DFT results

According to RPBE on rescaled r2SCAN geometries, (001) cleavage with Sb replacing Si atoms at the fracture plane in tetragonal MoSi<sub>2</sub> [I4/mmm, no. 139] (C11b structure, Sb sheet of 2.44 nm⁻² or 1 per 4 primitive surface cells, uncharged cell, fracture plane between atomic layers spaced 1.33 Å, Si outermost on each face) (remark: not checked against measurements) has a change in the relaxed work of separation per Sb atom (its segregation energy from the crystal to the new surface, negative if it embrittles) of -2.91 eV, a relative change in the relaxed work of separation (from the pure crystal's) of -25.7 % and a relaxed work of separation (both faces together) of 3.23 J/m².